DFT results

Crystal	Space group	System	Theory	Calculated band gap [eV]	measured
phi-AgIn2	I4/mcm	+1.6% biaxial strain in the (001) plane, other dimensions held	LDA	0.00	unstrained AgIn2 (C16, I4/mcm): band gap 0 eV (a metal, no gap)
ordered Si0.5Ge0.375Sn0.125	Cm	+1.6% axial strain in the [010] direction	r²SCAN	0.42	-
Cd2AsCl	P3m1	-	B3LYP	0.00	-
GeSi2N4	Cc	-	HSE06@PBE	4.59	-